According to r2SCAN+rVV10//rev-vdW-DF2, NH2NH adsorbed on Ru(0001) precovered with 2.5 acac per nm² (1.59 nm² cell, acac: acetylacetonate) (remark: the same calculation in rev-vdW-DF2 missed its lab check on clean surfaces) has a formation energy referenced to gas-phase NH3 and H2 of 0.76 eV.